Calculated properties

crystal; space group; method; remark; energy of mixing from Sr2SnO4 and Ca2SnO4 in the I4/mmm structure [meV/atom]
strontium calcium tin oxide Sr₃CaSn₂O₈; Amm2; PBEsol; doubtful: the cell and its end members may not have kept one structure; 6.385